Within HSEsol, rhodium-site cobalt in a sheet of RhAlCl6 (substitution level 1/4) is found to have a conduction band minimum below the vacuum level of 4.96 eV.

an Y2VAsO8(100) slab (I-4m2) (7.1 Å thin film) was studied in EV93, where its calculated band gap E_g equals 3.62 eV.

Within PET-OMat-S (machine-learned potential), a neutral Na-on-Al antisite in Na2H4AlO4Cl (P4/nmm) (48-atom cell, from the pure elements) is found to have a formation energy of 8.60 eV.

a Pt6Ni2Al(100) slab (C2/m) (8.1 Å thin film) was studied in HSE06, where its workfunction equals 4.63 eV.

Within HSE06, Sn2Si6C2Ge5P (P1) (close pair) (remark: doubtful: it includes the strain energy of another functional's geometry) is found to have a binding energy E_b of the defect pair (negative for attraction) of 0.159 eV.

Within LDA, indium-site cadmium in UNi4In (F-43m) (substitution level 1/4) is found to have a maximum spin magnetic moment on a single atom of 0.000 μ_B.

Molybdenum-site manganese in TiTa2Mo6 (P-31m) (substitution level 1/18) was studied in LDA, where its near-Fermi-level density of states (DOS, window half-width ≈ 0.4 eV) equals 0.686 states/eV per atom.

Within HSE06, a wurtzite-derived Mg2SbN3(100) slab (15.4 Å thin film) is found to have a γ_surf of 1.34 J m-2.

Within HSE06, Zr3GaSe (Cmcm) is found to have a heat of formation of -0.85 eV/atom.

Cd4HgSe5 (R3m) was studied in r²SCAN, where its heat of formation equals -0.65 eV/atom.

Within HISS, Ta2MoMnRu2 (I4mm) is found to have a near-Fermi-level density of states (DOS, window half-width ≈ 0.4 eV) of 0.483 states/eV per atom.

a NaAg2AsO4(100) slab (I-42m) (12.3 Å thin film) was studied in LDA (remark: doubtful: it includes the strain energy of another functional's geometry), where its γ_surf equals 0.73 J m-2.

Within rev-vdW-DF2, a CaSc2Pt3(101) slab (P4/mmm) (12.4 Å thin film) (remark: doubtful) is found to have a near-Fermi-level density of states (DOS, window half-width ≈ 0.2 eV) of 0.618 states/eV per atom.

Within MVS, silicon-site rhenium in Ta2Si (I4/mcm) (substitution level 1/8) is found to have a near-Fermi-level density of states (DOS, window half-width ≈ 0.4 eV) of 0.539 states/eV per atom.

Sc3Au2CuZn3 (P-62m) was studied in PET-OMat-S (machine-learned potential) (remark: doubtful: it relaxed to a cell whose proportions differ from the given one's by over 8%), where its compression modulus equals 92 GPa.

Within PBEsol, a neutral Fe vacancy in FeIrRhPd (P4mm) (32-atom cell) is found to have a near-Fermi-level density of states (DOS, window half-width ≈ 0.4 eV) of 1.187 states/eV per atom, a spin polarisation in the vicinity of the Fermi level of 1.31 %, a total spin magnetic moment of the cell of 2.921 μ_B and a maximum spin magnetic moment on a single atom of 2.643 μ_B.